Computed values

tetragonal SnCdSe2 [P4/mmm, no. 123] (+1.2% uniaxial strain along [001]) was studied in MS2, where its volume equals 25 Å³ per atom.
tetragonal Fe2Co3Ag3 [P4mm, no. 99] (-0.75% uniaxial strain along [001]) was studied in LDA, where its volume equals 13 Å³ per atom.
Within MS2, PbGeTi2O6 [I4mm] is found to have a hole mass (harmonic mean over directions) of 0.851 m_e.
Fe2Ni5 [R-3m] (+1.5% biaxial strain in the (11-20) plane, other dimensions held) was studied in GGA-PBEsol, where its density of states within about 0.2 eV of the Fermi level equals 1.356 states/eV per atom, its spin polarisation near the Fermi level equals -63.65 %, its largest spin moment on one atom equals 2.465 μB, its energy relative to the unstrained cell equals 6.835 meV/atom and its mean in-plane stress, positive in tension equals 6.775 GPa.
Within GGA-PBE, monoclinic GaScN2 [Cm, no. 8] is found to have a formation energy of -1.0 eV per atom.
Within PET-OMat-S (machine-learned potential), monoclinic Hf3Ge2SiN8 [Pm, no. 6] is found to have a volume of 14 Å³ per atom.
CdCu4O5 [I-4m2] was studied in r²SCAN, where its volume equals 12 Å³ per atom.
cubic Si5C3 [P-43m, no. 215] (-3% biaxial strain in the (001) plane) was studied in non-SCC DFTB (tight binding) (remark: without LO-TO splitting), where its highest zone-center phonon frequency equals 774 cm⁻¹.
tetragonal Hf3ZrO8 [P-4m2, no. 115] was studied in HSE, where its theoretical band gap equals 6.1 eV.
monoclinic SnPtTe4 [P2/m, no. 10] (-2% biaxial strain in the (010) plane) was studied in LDA (remark: doubtful), where its density of states within about 0.2 eV of the Fermi level equals 0.392 states/eV per atom.
Within LDA, rhombohedral Cd5ZnSe6 [R3, no. 146] (remark: doubtful: it includes the strain energy of another functional's geometry) is found to have a formation energy of -0.5 eV per atom.
Within r²SCAN+rVV10, Al5InGa2Sb2As6 [Pm] (+1% uniaxial strain along [010]) is found to have a theoretical band gap of 1.1 eV.
InGa2Al2As5 [Imm2] was studied in SevenNet-l3i5 (machine-learned potential), where its bulk modulus equals 59 GPa.
Within PET-OMAD-S (machine-learned potential), a two-dimensional crystal of SnGeBi4Te8 (+1% uniaxial strain along a shortest lattice vector) is found to have an energy relative to the unstrained cell of 0.408 meV/atom and a uniaxial stress, positive in tension of 0.554 N/m.
Within optB88-vdW, SnWS2Se2 [P3m1] (on the lattice of SnGeS2Se2) is found to have a theoretical band gap of 0.0 eV.
monoclinic Li4Ti5Ni3O16 [Cm, no. 8] was studied in PBE+U, where its largest spin moment on one atom equals 1.750 μB.
Within PET-MAD-S 1.6 (machine-learned potential), trigonal SbB2N3 [P3m1, no. 156] (remark: doubtful: it includes the strain energy of another functional's geometry) is found to have a formation energy of 0.0 eV per atom.
rhombohedral BiSbSe2Te [R3m, no. 160] was studied in PET-OMat-S+D3(BJ) (machine-learned potential), where its formation energy equals -0.3 eV per atom.
Within LDA, Co2PtPd3Ni6 [Pmm2] is found to have a density of states within about 0.4 eV of the Fermi level of 1.487 states/eV per atom, a spin polarisation near the Fermi level of -64.36 % and a largest spin moment on one atom of 1.862 μB.
rhombohedral BiAlS3 [R3c, no. 161] (at 1.5 GPa) was studied in optB88-vdW, where its theoretical smallest direct gap equals 1.776 eV.
rhombohedral GeCr2SiS6 [R3, no. 146] was studied in rVV10 (remark: not the ground state), where its formation energy equals -0.7 eV per atom.
Within AM05, monoclinic GeSi2N4 [Pm, no. 6] (-2.25% biaxial strain in the (010) plane, other dimensions held) is found to have a theoretical smallest direct gap of 3.843 eV.
orthorhombic CoPd3Ni2 [Amm2, no. 38] (+2% biaxial strain in the (001) plane) was studied in EAM (force field), where its energy relative to the unstrained cell equals 6.999 meV/atom and its mean in-plane stress, positive in tension equals 4.175 GPa.
Within PET-OMat-S (machine-learned potential), tetragonal Cs2AgGaCl6 [P4/mmm, no. 123] is found to have a volume of 29 Å³ per atom.